First-principles data

Q: What does full matrix elements in PBEsol, on HSE06's bands give for Mo2SeS3 (P3m1)?
A: The μ_p (full-matrix-element calculation) is 330 cm2/V·s.

Task: estimate the Boltzmann equation in PET-MAD, on a structure that the potential relaxed and DFT didn't result for Lu2Y2HfGe2O12 (C2/m) (temperature: 300).
Answer: orientationally averaged κ_ph at T = 300 K from the BTE with MLIP force constants 10.57 W/mK, lattice contribution to the thermal conductivity at 300 K, maximum over all directions (Boltzmann transport, machine-learnt potential) 12.04 W/mK, Boltzmann-transport lattice thermal conductivity κ_l along the poorest-conducting direction at 300 K from a machine-learned force field 8.46 W/mK, highest-to-lowest directional ratio of lattice thermal conductivity κ_l at 300 K obtained by solving the BTE with a machine learning potential (MLP) 1.42, direction-averaged LTC in the isotopically pure limit at 300 K (MLP-based phonon BTE) 10.63 W/mK and MLIP-predicted mean relative line width of the phonon modes at 300 K from the Peierls-Boltzmann equation 1.44 %

Task: estimate the r2SCAN result for the (0001) KHg2AlTe4 surface (P3121).
Answer: surface energy 0.14 J/m^2

Task: estimate the r2SCAN+U result for Nb7V2O10 (P4/mmm).
Answer: maximum magnetic moment on an individual atom 2.00 μB, saturation magnetization 0.00 T, magnitude of the spin polarization at the Fermi level 0.00 % and energy of the lowest non-ferromagnetic order relative to the ferromagnetic state -135 meV per magnetic atom

Task: estimate the HSE06 result for Na2MgNbS2F3 (P-6m2).
Answer: calculated E_g 0.61 eV

Task: estimate the r2SCAN result for Ti2Nb2In (I4/mmm).
Answer: ρ_calc 7.21 g/cm^3, E_coh 5.07 eV/atom and total density of states (TDOS) at E_F 0.899 per eV per atom

Q: What does Boltzmann equation in the hybrid HSE06 give for hexagonal YGaO3 (P63cm) (temperature: 300)?
A: The orientationally averaged κ_ph at T = 300 K from the BTE with HSE06 force constants is 10.32 W/mK, the phonon thermal conductivity κ_ph in the direction where it is lowest, from the Boltzmann equation with HSE06 at 300 K is 8.75 W/mK, the lattice thermal conductivity anisotropy ratio κ_max/κ_min at 300 K (BTE, HSE06) is 1.54, the HSE06-BTE average phonon linewidth normalized by frequency at 300 K is 2.99 % and the coherence fraction κ_C/κ_L at 300 K (HSE06, BTE) is 7.87 %.

Q: What does r2SCAN, of the electrons alone, at long wavelengths give for Th3Ni3Sb4 (I-43d)?
A: The double refraction is 0.000 and the refractive index is 4.845.

Task: estimate the Boltzmann equation in the hybrid HSE06 result for NaLiMgSiS4 (Pc) (temperature: 300).
Answer: orientationally averaged κ_ph at T = 300 K from the BTE with HSE06 force constants 2.99 W/mK, phonon thermal conductivity κ_ph in the direction where it is lowest, from the Boltzmann equation with HSE06 at 300 K 2.41 W/mK, lattice thermal conductivity anisotropy ratio κ_max/κ_min at 300 K (BTE, HSE06) 1.61, HSE06-BTE average phonon linewidth normalized by frequency at 300 K 2.30 % and coherence fraction κ_C/κ_L at 300 K (HSE06, BTE) 9.00 %

Task: estimate the phonons at Γ and the response to a field (r2SCAN+rVV10) result for 2H-tungsten ditelluride (temperature: 900, carriers: electrons, doping: 19).
Answer: static relative permittivity supplied to AMSET 15.1 and effective polar-mode energy E_po 27 meV

Task: estimate the r2SCAN result for SmAcBe2O5 (C2).
Answer: cell volume per atom 11.4 Å^3/atom

Task: estimate the r2SCAN result for thenardite-type cadmium orthosilicate.
Answer: cell volume per atom 12.5 Å^3/atom